We ran r2SCAN+rVV10 with HSE06 band edges on GeSb2Te4(0001) on top of K3P(0001) (remark: this method missed its lab check) and found that its valence offset (film less substrate) is -0.01 eV and its conduction offset (film less substrate) is -0.76 eV.
We ran r2SCAN with HSE06 band edges on Sb on Ge's site in TiGeO4 (space group P21/c) (in the growth that favours it most) (remark: further charges may be stable) and found that its formation energy with Fermi level in mid gap is -0.72 eV.
When a Sb antisite on the As site (SbAs) in SbO(AsO4) (space group P212121) (in the growth environment that most promotes this defect) is calculated with r2SCAN with HSE06 band edges, the formation energy with Fermi level at valence band top (charge +1) is -0.05 eV and the formation energy with Fermi level at valence band top (charge 0) is 0.95 eV.
When Ir-193 Moessbauer spectrometry of Y3Mg3Ir2Al (space group P-62m) is calculated with r2SCAN meta-GGA, the quadrupole splitting (Ir) is 1.91 mm/s, the field gradient Vzz (Ir) is 12.4 ×10²¹ V/m² and the field gradient's asymmetry (Ir) is 0.00.